## Y6SbP2Se3 (P-1), C_P center, 1 out of 6
r2SCAN results
lattice constant a: 4.073 Å
lattice constant b: 8.256 Å
lattice constant c: 9.170 Å
mean distance from the doped site to its 6 nearest neighbours: 2.565 Å
change in volume per atom: -1.159 %

## PtPdAgGa (P4mm), Zn_Pt center, 25% Zn-doped
MS1 results
density of states within about 0.4 eV of the Fermi level: 0.317 states/eV per atom